{"compound": "Nb3Mo3CoAl", "space_group": "R3", "system": "neutral Co vacancy, 32-atom cell, from the pure elements", "method": "DFT (PBEsol)", "formation energy E_f [eV]": 3.0}